Within r²SCAN, orthorhombic Nb1 Si6 Ta2 (space group C222) ((001) in-plane biaxial strain of +1%) is found to have a cell parameter a of 4.833 Å, a unit-cell parameter b of 8.372 Å, a lattice parameter c of 6.540 Å, a D_calc of 7.822 g/cm^3, an average nearest-neighbour interatomic distance of 2.569 Å and a distance from silicon to the closest atom in its first coordination shell of 2.550 Å.